{"compound": "Al₈EuSr", "space_group": "Cmmm, #65", "system": "(001) biaxial strain, ε_∥ = -4.5%, ε_⊥ = 0", "method": "PET-OMat-S (machine-learned potential)", "ΔE vs. the undeformed cell [meV/atom]": 44.08, "mean in-plane stress σ_∥ (positive = tensile) [GPa]": -8.072}
{"compound": "NiPt₂Co", "space_group": "Pmmm, #47", "system": "(100) biaxial strain, ε_∥ = +3%, ε_⊥ = 0", "method": "EAM (force field)", "ΔE vs. the undeformed cell [meV/atom]": 33.27, "mean in-plane stress σ_∥ (positive = tensile) [GPa]": 13.22}
{"compound": "NbP", "space_group": "I4₁md, #109", "system": "[110] axis strained uniaxially by -0.8%", "method": "r2SCAN", "ΔE vs. the undeformed cell [meV/atom]": 1.294, "σ_uniaxial (tensile > 0) [GPa]": -3.103}
{"compound": "HfZrTi2O8", "space_group": "Cm", "system": "-3% uniaxial strain along [010]", "method": "PBEsol", "ΔE vs. the undeformed cell [meV/atom]": 7.655, "σ_uniaxial (tensile > 0) [GPa]": -6.012}